First-principles data

harmonic transition-state theory on optB88-vdW//rev-vdW-DF2 gives the reaction CH3CH(CH3)OH* → CH3CH(CH3)O* + H* on Mo(110) precovered with 2.3 (Cp) per nm² (1.75 nm² cell) (remark: the same calculation in rev-vdW-DF2 missed its lab check on clean surfaces' barriers; may be too fast, as any rise to the separated fragments isn't counted) a log10 of the rate constant of the forward reaction in s⁻¹ at 200 °C of 12.0, a log10 of the rate constant of the forward reaction in s⁻¹ at 300 °C of 12.1 and a log10 of the rate constant of the forward reaction in s⁻¹ at 400 °C of 12.3.

HSE06 on r²SCAN geometries gives an extra Sb atom in amorphous La2O3 (Fermi level at mid-gap) (remark: not checked against measurements; a learned potential made the glass; this method may prefer other sites) a preferred charge state of 3 e.

rev-vdW-DF2 predicts that the band of the O-H stretch of weakly hydrogen-bonded OH bonded to two Al (the higher in wavenumber of 2 such; one mode per cell) at the reacting site before the step O-SiMe3* + TiCl4 → O-TiCl3* + SiMe3Cl (earlier: SiMe3(NMe2) binds at O-H and loses NMe2 as HNMe2) on hydroxylated α-Al2O3(0001), with 15.3 bridging OH per nm² (1.4 nm² cell) (remark: such values missed their lab check in r2SCAN+rVV10) has a harmonic frequency of 3753 cm^-1.

PBEsol on r²SCAN geometries gives vacancy-mediated migration of Be in N1 Ti1 (No. 225) (substitutional on the Ti site, paired with V_Ti) (remark: the same calculation in r2SCAN missed its lab check) an Ea for diffusion at constant cv of 3.07 eV.